Ge₄SeS₃ (P-1), substitutional Bi on the Se site (BiSe), ordered phase of the alloy, optimal growth conditions for incorporation, chemical potentials of -0.37 eV (Bi) and -0.48 eV (Se) relative to their elemental references by r²SCAN+rVV10 with HSE06 band edges (remark: not checked against measurements) → formation energy with Fermi level at valence band top (charge 0) 2.01 eV, formation energy with Fermi level at valence band top (charge -1) 2.57 eV, formation energy with Fermi level in mid gap 1.76 eV
amorphous multicomponent oxide with In, Ga and Zn cations in a mole ratio of 2:3:1, O atom (of those within 4 Å) whose 1s level changes most at an O vacancy holding one H (charge +1) by r2SCAN (remark: such values missed their lab check; a learned potential made the glass; some sites include a lasting rearrangement of the glass) → size of the quadrupole coupling C_Q of ¹⁷O (mean over 24 sites) 4.35 MHz, size of the quadrupole coupling C_Q of ¹⁷O (lowest of 24 sites) 1.69 MHz, size of the quadrupole coupling C_Q of ¹⁷O (highest of 24 sites) 6.67 MHz, scatter (1σ) of the size of the quadrupole coupling C_Q of ¹⁷O (over 24 sites) 1.47 MHz, size of the quadrupole coupling C_Q of ¹⁷O (mean over the 3 sites where it's bonded to 2 Ga and 1 Zn) 5.10 MHz, size of the quadrupole coupling C_Q of ¹⁷O (mean over the 3 sites where it's bonded to 2 In and 1 Ga) 5.23 MHz
wurtzite GaN (P6₃mc), substitutional B on the Ga site paired with substitutional Mn on the Ga site (BGa–MnGa), charge +1, C1 symmetry, local vibrational mode: the 8th highest of 10, in a phonon gap by r2SCAN → share of the mode's kinetic energy (on an N 1.65 Å from the defect's B, the higher in share of 2 such) 0.20, share of the mode's kinetic energy (on the defect's B) 0.20, share of the mode's kinetic energy (on an N 1.67 Å from the defect's B, the higher in share of 2 such) 0.12, share of the mode's kinetic energy (on an N 1.65 Å from the defect's B, the lower in share of 2 such) 0.11, share of the mode's kinetic energy (on an N 1.67 Å from the defect's B, the lower in share of 2 such) 0.10, share of the mode's kinetic energy (on a nearby Mn) 0.07
In vacancy near the interface of HfO₂ on In-terminated InAs(001), 6.7 Å into the InAs from interface 2, the lower cation-terminated (001) face of InAs against HfO2, at a site bonded to 4 As by HSE06 (remark: one site in one model; the defect moves or rebonds away from this site) → net spin moment (charge state +2) 1 μB, shortest distance across the vacancy, As-As (charge state +2) 2.50 Å, largest Hirshfeld spin of one atom, on In (charge state +2) 0.40 μB
WSi₂ (I4/mmm), isolated [100] nanowire with a diameter of 2.04 nm, made, 78-atom W₂₆Si₅₂ repeat unit, axial transport at 300 K by r2SCAN (remark: not checked against measurements; magnetic here, unlike the bulk, perhaps spuriously; functionals differ widely on its moments; its moments gain little, and may vanish with more k-points) → ballistic conductance (Fermi level shifted by -0.2 eV) 13.8 G₀, ballistic conductance (Fermi level shifted by -0.1 eV) 14.2 G₀, ballistic conductance (Fermi level shifted by +0.1 eV) 13.0 G₀, ballistic conductance (Fermi level shifted by +0.2 eV) 10.9 G₀
one Ca atom on free-standing monolayer 1H-MoTe2 with O in place of one Te of the upper face, where it lands from above, in a periodic sheet of 63 atoms by HSE06+rVV10 on r²SCAN+rVV10 geometries → highest filled level relative to the vacuum (on the atom's side) -4.29 eV, lowest empty level relative to the vacuum (on the atom's side) -3.30 eV
alpha-Al2O3 (R-3c), Hf on Al's site next to Si on Al's site, charge -1, spin 1/2, about C3 symmetry, nucleus: Al with 6 O at 1.84 to 1.99 Å, 3.23 Å from the atom with the most spin, mean of 3 alike by HSE06 (remark: this charge is never the stable one; the isotropic part lacks core polarization) → isotropic ²⁷Al hyperfine coupling a -3.81 MHz, axial ²⁷Al hyperfine coupling b (A∥ = a + 2b) 0.54 MHz
Cu (Fm-3m), atomic Si_ads on the (111) face, vicinal (332) face without reconstruction, 11.7 Å terraces separated by close-packed B ledges (triangular microfacets), one Si per 7.6 Å of ledge, occupying an fcc hollow at the centre of the terrace and bonding to 3 terrace Cu by PBEsol (remark: converged only to about 0.04 eV) → change in the work function from the clean surface's 0.05 eV
bare Co(0001), Cl atom (in AlCl2; bonded to Al) of the adsorbed product of the step AlCl3 → AlCl2* + Cl*, coverage 1.19 per nm² by RPBE ΔSCF on r²SCAN+rVV10 geometries (remark: not checked against measurements; the product may have lower forms) → core-level Cl 2p3/2 binding-energy shift (relative to Cl bonded to Al in gaseous AlCl3, after adding the adsorbate-free surface's work function) -2.62 eV
zinc-blende SiC (3C, F-43m) containing 7.6×10²⁰ Se atoms/cm³ in place of 1.56% of the C atoms, non-SOC calculation, ordered array of neutral impurities, host at its undoped r2SCAN lattice constants by TASK on r²SCAN geometries (remark: not checked against measurements) → shift on doping of the lowest level into which the conduction band edge splits -0.473 eV, spectral weight of the lowest level into which the conduction band edge splits 32 %, shift on doping of the second-lowest level into which the conduction band edge splits -0.002 eV, spectral weight of the second-lowest level into which the conduction band edge splits 66 %
hydroxylated m-HfO₂(001) slab with 7.6 bridge-bonded OH per nm² of surface, surface Hf atom (bonded to 6 O, and to C of the adsorbate; 1.2 Å below the adsorbate-free surface's top heavy atom) beside intact adsorbed HfCp(NMe2)3, coverage 0.95 × 10¹⁴ cm⁻² by r²SCAN ΔSCF on r²SCAN+rVV10 geometries (remark: its lab check passed, but had no case like this; partly dissociated, with a bond stretched by over 18%; its calibration, in a metal, may not carry over; at best metastable, as a reacted form is lower; less sure for a transition metal in a compound) → core-level Hf 4f7/2 binding energy (from the vacuum level of the adsorbate-free surface, calibrated to one measured line) 21.08 eV
rhombohedral BaTiO₃ (R3m), substitutional Li on the Ba site (LiBa) by DD-RSH-CAM (remark: this method missed its lab check) → transition level above valence band (+3/+1) 1.47 eV, transition level below conduction band (+3/+1) 3.72 eV, transition level above valence band (+1/-1) 1.53 eV, transition level below conduction band (+1/-1) 3.66 eV
amorphous multicomponent oxide with In, Ga and Zn cations in a mole ratio of 5:1:3, O atom (bonded to 2 In, 1 Ga and 1 Zn at 1.92 to 2.20 Å), quenched structure 6, no defects by r2SCAN (remark: such values missed their lab check; a learned potential made the glass) → quadrupole coupling C_Q of ¹⁷O -1.72 MHz, field-gradient asymmetry η 0.67
the intermediate in the aqueous cleavage of the Si-O bond of SiH(GeH3)2-OH (a cluster model of SiGe) by water (helped by H3PO4), 3 further explicit waters, etchant at 1 mol/L, associative path; at this point: adduct by ωB97M-V/SMD//B3LYP-D4 → Si-O Wiberg bond order (bond to the leaving group) 0.31, intrinsic atomic orbital charge on the central Si 0.67 e, intrinsic atomic orbital charge on the leaving O -0.72 e
molecule of O₂ occupying an interstice in an amorphous oxide of Ga and Zn in the atomic ratio 5:1, void-adjacent site where it sits as triplet O₂ in charge state 0, neither O bonded to a metal by HSE06 (remark: a learned potential made the glass; not checked against measurements, and a related check on crystals missed; one site in one model) → transition level below conduction band (0/-2) 1.04 eV, transition level below conduction band (0/-1) 1.22 eV
the gas-phase ligand exchange MoO2(acac)2 + Al(CH3)3 → MoO2(acac)(CH3) + Al(acac)(CH3)2, acac: acetylacetonate by r²SCAN-D4//ωB97X-D3(BJ) (remark: not checked against measurements) → reaction enthalpy at 298 K -125.5 kJ/mol
slab model of the monoclinic ZrO₂ (-111) surface (P21/c, free-standing, 6 cation layers), bare, 1 Ce_Zr per 44 Å² cell, dopants in the second cation layer by one-shot HSE06 on r²SCAN+rVV10 orbitals and geometries (remark: not checked against measurements; the k-mesh can miss a band edge) → ionisation energy (face near the dopants) 7.58 eV, ionisation energy (far face) 7.60 eV, electron affinity (face near the dopants) 2.90 eV, electron affinity (far face) 2.91 eV, calculated band gap (counting any surface states) 4.69 eV
zincblende GaSb, substitutional Cr on the Ga site (CrGa), spin-polarized, total moment 3 μB at charge state 0 and 4 μB at charge state -1 by HISS + one-dimensional multiphonon theory with HSE06 coupling (remark: may be a broken-symmetry spin state; a real capture probably passes through an excited state; from an extrapolated curve; near or past the s-wave limit, so it only shows fast capture; such values missed their lab check badly, and real capture can be far faster) → direct multiphonon capture cross-section at 300 K (hole capture at charge -1) 1.1e-13 cm²
reaction NiCp(NO)* → Ni(Cp)* + NO* on Si-terminated NiSi2(111) precovered with 7.8 H per nm², supercell area of 1.15 nm² by rev-vdW-DF2 (remark: this method missed its lab check on clean surfaces' barriers; the layer rearranges into a higher form than its reference, and a lower one may exist) → activation barrier from the adsorbed reactant 0.59 eV, energy of the transition state relative to the gas-phase reactant 0.05 eV
rutile GeO2 (P42/mnm), Si on Ge's site next to a vacancy of Ge, charge -3, spin 1/2, about C1 symmetry, nucleus: Ge with 6 O at 1.77 to 1.95 Å, 3.55 Å from the atom with the most spin by HSE06 (remark: the isotropic part lacks core polarization) → principal ⁷³Ge hyperfine value (smallest in size) 0.49 MHz, principal ⁷³Ge hyperfine value (middle in size) 0.66 MHz, principal ⁷³Ge hyperfine value (largest in size) 0.68 MHz
Cr at the coincidence heterointerface of Cu(111) on Si-terminated 3C-SiC(111), Γ = 1/0.72 atoms/nm², 13:9 interface supercell, twisted by 13.9°, SiC lattice strained -1.4% and -1.4% by PBEsol (remark: the same calculation in r2SCAN missed its lab check; an idealized interface, with no sites tried inside the SiC; the conductor would break within itself first) → Rice-Wang change in the work of separation per solute atom (negative if embrittling) (solute on the Cu fracture surface) 0.68 eV
alpha-quartz SiO2 (P3221), Hf on Si's site next to interstitial F, net spin 1 μB at charge 0 and 0 μB at charge -1, in a metastable form at charge 0 by HSE06 → mass-weighted displacement ΔQ between the charge states (0/-1) 3.72 amu^½ Å, largest displacement of an atom between the charge states (0/-1) 0.38 Å
Ti2AlN (P63/mmc), B migration by the interstitial mechanism by r²SCAN+rVV10 on rescaled r²SCAN geometries (remark: not checked against measurements) → migration barrier for diffusion in three dimensions (without zero-point energy) 5.12 eV, migration barrier for diffusion in three dimensions (with zero-point energy from r2SCAN) 5.16 eV
cubic diamond (C), substitutional As paired with substitutional Mg (AsC–MgC), charge +1, atom: Mg with 9 C at 1.84 to 2.11 Å and 1 As at 2.21 Å, part of the defect by PBEsol ΔSCF on r²SCAN geometries (remark: such values missed their lab check, which had only other elements; one k-point can split like atoms by about 0.3 eV; the frozen core may make Mg's shifts 10 to 20% too large) → core-level Mg 2p binding-energy shift (relative to Mg on C's site at charge -2) 5.75 eV